First-principles data

SrO-terminated tetragonal SrTiO3(001), initially clean, with 14.9 HCl nm⁻² adsorbed, 1.21 nm² cell by r²SCAN+rVV10 (remark: a lower structure may exist; a rebuilt layer, which a real surface needn't reach; from a provisional projection) -> mean ICOHP of the intact back bonds to O before the modification (lifted surface Sr bonded to 6 Cl of the added atoms) -0.73 eV, mean ICOHP of the intact back bonds to O after the modification (lifted surface Sr bonded to 6 Cl of the added atoms) -0.72 eV